Crystal & Symmetry & Case & Method & Result \\
\hline
USbTe & P4/nmm & (100) slab, slab thickness = 8.5 Å & MACE-MPA-0 (machine-learned potential) & surface formation energy 0.74 J/m^2 \\
ordered Cs0.25Rb0.75Se3 & P1 & - & r²SCAN & V/N 34.3 Å^3/atom \\